PbNa2K2O4 in C2/m was studied in vdW-DF-cx (remark: doubtful), where its hole mass (harmonic mean over directions) equals 1.568 m_e.

Ac2MgO4 (100) in I4/mmm (7.9 Å film) was studied in r2SCAN+D4, where its electron affinity equals 1.2 eV.

Within HSE12s, La4InGa3 in R-3m is found to have a theoretical band gap of 0.0 eV.

CdZn4SeTe4 in Imm2 was studied in PBEsol, where its lowest optical phonon at the zone centre (negative if imaginary) equals 40.11 cm⁻¹.